DFT results

InGaZnO₄ (amorphous), In atom (bonded to 5 O; 2.08 Å from the defect) at an O vacancy (charge +2; the missing O was bonded to 2 In and 1 Zn; nearest metals Zn at 2.0 Å, In at 2.1 Å, In at 2.3 Å, Zn at 2.7 Å and Zn at 3.1 Å) by r²SCAN (remark: such values missed their lab check, which had only other elements; a learned potential made the glass; the sign means little, as η is near 1) => C_Q (e²qQ/h) of ¹¹⁵In 180 MHz, EFG asymmetry parameter η 0.98